* Cd3CaO4 [Cmmm]: hybrid DFT (HSE06) calculated bandgap energy 1.6 eV
* InGeS3 [C2/m]: GW (G0W0 from HSE06) calculated bandgap energy 2.1 eV
* hexagonal rubidium potassium scandium sulfide RbKSc$_2$S$_4$ [P$\bar{6}$m2]: hybrid DFT (HSE06) calculated bandgap energy 2.9 eV
* orthorhombic titanium molybdenum tantalum silicide TiMo$_2$TaSi$_4$ [Pmm2], under biaxial strain of +2.4% in the (100) plane, other dimensions fixed: DFT (r2SCAN) calculated bandgap energy 0.0 eV
* BaVSbO6 [P312]: DD-RSH-CAM calculated bandgap energy 4.4 eV
* RbFeCl3 [Pm-3m]: DFT-LDA calculated bandgap energy 0.0 eV
* trigonal tin cadmium bromide Sn$_2$CdBr$_6$ [P$\bar{3}$1m], in the unit cell of Pb$_2$CdBr$_6$: HSEsol calculated bandgap energy 2.9 eV
* cubic Cu$_3$AsSe$_4$ [P$\bar{4}$3m]: vdW-DF-C09 calculated bandgap energy 0.0 eV; vs expt.: Cu3AsSe4 (I-42m): band gap 0.88 eV (298 K)
* trigonal CdZn$_5$Se$_4$Te$_2$ [P31m], biaxially strained by +0.8% in the (0001) plane: PBEsol0 calculated bandgap energy 2.3 eV
* monoclinic RbAuTeSe$_2$ [C2/c], in the unit cell of CsAuTeSe$_2$: DFT (PBEsol) calculated bandgap energy 0.6 eV
* monoclinic Cd$_4$Zn$_6$TeS$_3$Se$_6$ [Pm]: DFT (PBEsol) calculated bandgap energy 0.7 eV
* orthorhombic magnesium platinum boride Mg$_2$Pt$_4$B [Cmmm], pressure: 3 GPa: hybrid DFT (HSE06) calculated bandgap energy 0.0 eV